Calculated properties

| Compound | Space group | Case | expt. | Theory | Remark | Result |
|---|---|---|---|---|---|---|
| Li$_{2}$CaSiO$_{4}$ (lithium calcium silicate) | P3$_{1}$21 | uniaxial strain ∥ [0001]: +2.4%, transverse dimensions constant | - | rigid-ion Morse (force field) | - | energy relative to the unstrained cell 3.652 meV/atom; uniaxial stress, positive in tension 4.319 GPa |
| CrMo$_{2}$VN$_{4}$ | P$\bar{6}$m2 | under +1.8% shear between [11$\bar{2}$0] and [0001] | - | DFT (PBEsol) | - | density of states within about 0.2 eV of the Fermi level 0.465 states/eV per atom; energy relative to the unstrained cell 2.406 meV/atom; shear stress 4.790 GPa |
| SiO2 | Pna21 | +3% uniaxial strain along [001] | SiO2 (amorphous): electron mass = 0.5 m_e (film, tunnelling effective mass, thermally grown thin oxide, Fowler-Nordheim tunnelling) | PW91 | - | mean electron effective mass 0.80 m_e |
| TiZrS$_{4}$ | R$\bar{3}$m | - | - | DFT (r2SCAN) | - | volume 18 Å³/atom |
| AlCoMnNb | F$\bar{4}$3m | - | - | DFT (r2SCAN) | - | bulk modulus 217 GPa |
| SbNi$_{2}$AlO$_{6}$ | R3 | under biaxial strain of -1% in the (0001) plane | - | DFT (PBE) | - | computed band gap 0.9 eV |
| AlTa$_{3}$C$_{2}$ MAX phase | - | under biaxial strain of -1% in the (0001) plane | - | DFT (PBE) | - | density of states within about 0.4 eV of the Fermi level 0.178 states/eV per atom; energy relative to the unstrained cell 4.213 meV/atom; mean in-plane stress, positive in tension -5.148 GPa |
| ceria (CeO$_{2}$) | Fm$\bar{3}$m | under biaxial strain of +1% in the (111) plane | - | DFT-LDA | doubtful | hole mass (harmonic mean over directions) 1.355 m_e |